Simulation summary

CaI3In (P21/m) by r²SCAN+rVV10 -> shortest interatomic distance involving In 3.332 Å